{"compound": "aqueous wet-etch step in which water breaks the Si-Br bond of the post-halogen-etch silicon model cluster Si(SiH3)3-Br", "system": "associative mechanism, in pure water, 3 extra water molecules treated explicitly", "method": "ωB97M-V/SMD//B3LYP-D4", "remark": "this method missed its lab check", "Gibbs energy of the reactant complex relative to the separated reactants (25 °C) [kJ/mol]": 18.7, "Gibbs energy of the intermediate relative to the separated reactants (adduct, 25 °C) [kJ/mol]": 8.9, "Gibbs energy of the second transition state relative to the separated reactants (Si-Br breaks and H transfer, 25 °C) [kJ/mol]": 14.9, "Gibbs energy of the product complex relative to the separated reactants (25 °C) [kJ/mol]": 3.7}
{"compound": "AlP (aluminum phosphide)", "space_group": "F-43m, No. 216", "system": "anti-phase boundary on the (112) plane, laterally translated relative to the ideal structure, mean value for the two inequivalent boundaries", "method": "LDA on r2SCAN geometries", "remark": "not checked against measurements; the two boundaries charge each other, so it depends on their spacing", "fault energy [mJ/m²]": 1324}
{"compound": "clean Si(001)-2×1, with one Ge atom in the nearest like top site that isn't bonded to the site", "system": "reaction AsH3(g) → AsH2* + H* (dissociative adsorption) at the two atoms of one dimer (bare Si and bare Si), 2.36 nm² cell", "method": "HSE06-D3(BJ)//r2SCAN+rVV10", "remark": "not checked against measurements", "adsorption energy before reaction (negative if bound) [eV]": -1.17, "reaction energy (from the separated reactants to the product) [eV]": -2.58}
{"compound": "fragmentation of surface-bound Mo(NH)Cl2 into surface-bound MoCl2 and NH on the (001) face of beta-Mo2N terminated by molybdenum and nitrogen", "method": "harmonic transition-state theory on optB88-vdW//rev-vdW-DF2", "remark": "the same calculation in rev-vdW-DF2 missed its lab check on barriers", "log10 of the forward rate constant in s⁻¹ (200 °C)": 2.2, "log10 of the forward rate constant in s⁻¹ (300 °C)": 4.0, "log10 of the forward rate constant in s⁻¹ (400 °C)": 5.2, "log10 of the backward rate constant in s⁻¹ (300 °C, per site at unit coverages)": 2.8}
{"compound": "alpha-SnO", "space_group": "P4/nmm", "system": "Er on Sn's site", "method": "r2SCAN+rVV10 with HSE06 band edges + a hydrogenic model with r2SCAN's band mass", "remark": "an unsure finite-size correction; this method missed its lab check; 4f levels left out", "transition level above valence band (+1/0) [eV]": 0.26, "transition level below conduction band (+1/0) [eV]": 0.01}
{"compound": "transition state of the gas-phase abstraction Ru(CH3)Cp(CO)2 + H → Ru(CH2)Cp(CO)2 + H2", "system": "reaction path with spin multiplicity 2", "method": "ωB97X-D3(BJ)", "magnitude of the imaginary frequency [cm-1]": 1386, "total Hirshfeld charge on the first reactant's atoms [e]": 0.06, "net spin population on the first reactant's atoms": 0.60}
{"compound": "hydrogen-terminated Si(110) surface", "system": "reaction SnCl2(g) + H* → SnHCl2* (insertion in a surface bond) at a surface Si atom, periodic cell with a 1.25 nm² cross section", "method": "transition-state theory on HSE06-D3(BJ)//r2SCAN+rVV10 with a ωB97M-V cluster correction", "remark": "not checked against measurements", "log10 of the rate constant of crossing the barrier in s⁻¹ (from the adsorbed state, 800 °C)": 4.4, "log10 of the rate constant of crossing the barrier in s⁻¹ (from the adsorbed state, 1000 °C)": 5.7}
{"compound": "La-substituted wurtzite AlN (16.7% cation-site substitution)", "system": "film orientation (0001), biaxial strain +3%, one Al40La8N48 SQS, switching path: uniform, via layered hexagonal", "method": "r²SCAN", "remark": "not checked against measurements", "switching barrier [meV per formula unit]": 300.5, "energy of the reversed state relative to the start, with the dopants left in place [meV per formula unit]": 8.2, "spontaneous polarization (half the charge switched along c) [μC/cm²]": 109.7}